First-principles data

## AlLu2Ni2 (#71)
PBEsol + Boltzmann transport results
remark: the same calculation in r2SCAN missed its lab check
electron mean free path λ along a at 295 K, from the ρλ product and the phonon-limited resistivity: 7.73 nm
phonon-limited electron mean free path at 295 K along the b axis, calculated as ρλ divided by the phonon-limited resistivity: 5.61 nm
c-axis electron mean free path at 295 K, ρλ/ρph: 5.45 nm
current-weighted electron mean free path along the a axis at 295 K: 8.31 nm
current-weighted electron mean free path along the b axis at 295 K: 6.27 nm
λe along c (current-weighted, T = 295 K): 6.07 nm